Computed values

clean α-Al2O3(0001), surface Al atom (bonded to 3 O, and to N of the adsorbate; 0.2 Å above the adsorbate-free surface's top heavy atom) beside intact adsorbed N2, surface concentration Γ = 0.73 nm⁻² by r2SCAN ΔSCF on r2SCAN+rVV10 geometries → Al 2p3/2 chemical shift referenced to the substrate's own Al 2p3/2 line 0.30 eV, Al 2p3/2 CLS in the initial-state approximation, relative to the substrate peak -0.18 eV, final-state component of the Al 2p3/2 CLS (referenced to the substrate line) 0.48 eV